{"formula": "GaAlO3", "sg": "R32", "case": "R32 order with 12% unlike pairs", "xc": "r2SCAN meta-GGA", "remark": "doubtful: it includes the strain energy of another functional's geometry", "formation energy [eV/atom]": -2.72}
{"formula": "CaBeO4", "sg": "P2_1/c", "xc": "r2SCAN+D4", "hole mass (harmonic mean over directions) [m_e]": 2.270}